Simulation summary

At the r²SCAN level, the (110) facet of OsWV₂ in Fm3̄m, no. 225 shows a surface formation energy of 3.34 J/m2.
At the r2SCAN+rVV10 level, the (100) facet of BiSnNa₂ in Pbcm, no. 57 shows a surface formation energy of 0.44 J/m2.
At the r²SCAN level, the (100) facet of Al₆Mg₄O₁₂Te in I4̄3m, no. 217 shows a surface formation energy of 1.99 J/m2.
At the r2SCAN+rVV10 level, the (110) facet of InHf in P4/mmm, no. 123 shows a surface formation energy of 1.61 J/m2.
At the r²SCAN level, the (120) surface of Zn2GaAsN4 in Pmn21 shows a surface formation energy of 1.41 J/m2.
At the r2SCAN+rVV10 level, the (131) facet of PtZr in Cmcm, no. 63 shows a surface formation energy of 2.22 J/m2.
At the r2SCAN+D4 level, the (102) facet of VS₃ in P2₁/m, no. 11 (remark: may be polar) shows a surface formation energy of 0.40 J/m2.
At the r²SCAN level, the (111) facet of Ni₇Ge₄ in Cmcm, no. 63 (non-spin-polarized) shows a surface formation energy of 1.53 J/m2.
According to r2SCAN+rVV10, the (110) facet of ZnXe₇I₈F₅₆ in C2/m, no. 12 has a surface formation energy of 0.18 J/m2.
According to r2SCAN+rVV10, the (110) surface of BaSrZrSnO6 in F-43m has a surface formation energy of 1.59 J/m2.
At the r²SCAN level, the (130) facet of CuSc₃O in Cmcm, no. 63 shows a surface formation energy of 1.30 J/m2.
At the r²SCAN level, the (104) facet of CuSbS₂ in Pnma, no. 62 shows a surface formation energy of 0.25 J/m2.